Computed values

4H-SiC [P63mc], B on C's site next to interstitial C by HSE (remark: B_C–C_i(+3) has rearranged away from the named sites; B_C–C_i(+2) has rearranged away from the named sites) => transition level above valence band (+3/+2) 1.00 eV, transition level below conduction band (+3/+2) 2.14 eV